Crystal	Space group	Functional	Binding energy of the first direct exciton [eV]	Excitation energy of the lowest-lying bright excitonic state [eV]	n(589 nm) with excitonic effects
SrV2O6	C2/m	HSE06+BSE	1.313	3.361	2.337
monoclinic Na2Li2HfO4	No. 12	HSE06+BSE	0.627	4.294	1.885